Ga3NAs2 (space group P3m1), (11-20) surface, 5.6 Å film by LDA -> EA 4.7 eV
SnSb2Te4 (space group R-3m), two-dimensional structure, layer count 1 by rev-vdW-DF2 -> EA 4.5 eV
(11-20) ordered ZnS0.5Se0.5 surface (space group R3m), film thickness 7.8 Å by PBE+D3(BJ) -> EA 3.6 eV
(11-20) InGaZnO4 surface (space group R3m), film thickness 4.9 Å by r2SCAN (remark: doubtful: the cells may differ in a second way, such as a distortion that only some of them made, so their differences needn't come from the stated change) -> EA 4.4 eV
(11-20) Al2CS surface (space group R3m), film thickness 5.2 Å by PBEsol+D3(BJ) -> EA 4.4 eV
Bi2TeSe2 (space group C2/m), two-dimensional structure, 2-layer-thick film by PBE+D4 -> EA 4.8 eV
PbGeBr2I2 (space group P2/m), two-dimensional structure, 2-layer-thick film by rVV10 -> EA 4.5 eV
Ga2TeSe (space group P3m1), sheet, 2 layers by HSE06@PBE -> EA 3.7 eV